First-principles data

Q: What does MS-B86bl give for a thin (110)-oriented layer of Au3Sn2Sb (thickness ≈ 13 Å, indices referred to the ordered cell)?
A: The work function Φ is 4.31 eV.

Q: What does PBEsol give for the (101) surface of Mg2Sc2Ir4B in I4/mmm (14.0 Å film)?
A: The work function Φ is 4.04 eV.